Computed values

formula, symmetry, system, functional, remark, result
Cd1 Li2 S4 Si1, "Pmn2_1, orthorhombic", V_{Li} defect, r2SCAN with HSE06 band edges, further charges may be stable, (0/-1) thermodynamic transition level above the valence band edge 1.08 eV; (0/-1) thermodynamic transition level below the conduction band edge 2.78 eV
BaSc2Te4, Pnma, "Sc vacancy, site 4c at 0.06 0.25 0.39", HSE06, -, (-1/-3) thermodynamic transition level above the valence band edge 0.42 eV; (-1/-3) thermodynamic transition level below the conduction band edge 0.62 eV